First-principles data

C10H8O6Zn in C2/c, monoclinic, (111) surface plane, outermost layer H (out of HC2), subsurface H (out of H2C2), HC (out of ZnHCO3), H, H, HO, C, ZnO3 (out of ZnHCO3), HC2 (out of H2C2), 2 C (out of HC2) and HO2, from the bulk band edges by r2SCAN+rVV10 → CBM depth below vacuum 2.76 eV
C7H9Cl4Hg2NO in P-1, triclinic, (010) surface plane, outermost layer Hg, subsurface Cl, from the bulk band edges by HSE → CBM depth below vacuum 3.78 eV
Ba3NbP3O in Pnma, orthorhombic, (011) surface plane, outermost layer BaP, subsurface BaP and NbO, from the bulk band edges by HSE → CBM depth below vacuum 1.99 eV
C6H6CuN5 in Pmmn, orthorhombic, (001) surface plane, outermost layer N, subsurface 2 C, 2 N (out of N2H2), 2 H (out of N2H2), Cu, C2H4 and 2 N, from the bulk band edges by r2SCAN+rVV10 → CBM depth below vacuum 2.40 eV
BaMg2Ti2O7 in Imm2, orthorhombic, (010) surface plane, outermost layer half a layer of BaO, subsurface TiO2, from the bulk band edges by r²SCAN → CBM depth below vacuum 1.90 eV
CaTiF5 in C2/c, (110) surface, ending in F over F and Ca, from the bulk band edges by r2SCAN+U → CBM depth below vacuum 2.99 eV
Na2SnO3 in C2/c, (101) surface, ending in O over Na2SnO, from the bulk band edges by HSE → CBM depth below vacuum 2.03 eV
Cs2RbBiF6 in Fm-3m, cubic, (110) surface plane, outermost layer 2 F, subsurface Cs2RbBiF2, from the bulk band edges by HSE → CBM depth below vacuum 0.24 eV
Ag2CdGeS4 in I-42m, tetragonal, (101) surface plane, outermost layer half a layer of Cd, subsurface S, from the bulk band edges by r²SCAN → CBM depth below vacuum 4.72 eV
CaBi2O6 in P-31m, trigonal, (0001) surface plane, outermost layer half a layer of Ca, subsurface 3 O, from the bulk band edges by HSE → CBM depth below vacuum 4.64 eV
Zn3(HPO4)(SeO3)2·H2O in P-1, (21-1) surface, ending in O over HO8Se, from the bulk band edges by HSE → CBM depth below vacuum 2.27 eV
Sr3Te2S in P-3m1, (10-12) surface, ending in Sr3Te2S over Sr3Te2S, from the bulk band edges by r2SCAN+rVV10 → CBM depth below vacuum 2.51 eV